Calculated properties

| compound | theory | energy relative to the Ibam phase [meV/atom] |
|---|---|---|
| tetragonal SiS2 | PBEsol+D3 | -39.14 |